Calculated properties

According to PET-MAD-S 1.6 (machine-learned potential), MoPd2 in Immm has a volume of 15 Å³/atom.
According to PET-OMat-S (machine-learned potential), orthorhombic Nb2MoW in Ama2 has a bulk modulus of 213 GPa.
At the r2SCAN level, BaCu2HfTe4 in I222 shows a formation energy of -0.8 eV/atom.
According to r2SCAN, monoclinic KRbMg3GeP4 in P2 (uniaxial [001] strain of -2.4%) (remark: without LO-TO splitting) has a highest zone-center phonon of 382 cm-1.
According to DD-r²SCANH, trigonal InAlN2 in P3m1 (uniaxial [1-100] strain of +1.6%) has a calculated smallest direct gap of 2.363 eV. In experiments on Al0.5In0.5N (alloy, wurtzite, P63mc), the optical gap is 2.56 eV (film, sputtered on sapphire, degenerate n-type 10^20-10^21 cm-3, Burstein-Moss shifted).
According to r2SCAN, orthorhombic In2TeSe in Ima2 has a mean distance from Se to its 2 nearest neighbours of 2.625 Å.
According to HSE06, Rb2In2SiGe3O12 in P1 has a calculated smallest direct gap of 4.434 eV.
According to HSE06, TaMo2VSi4 in Pmm2 has a calculated band gap of 0.0 eV.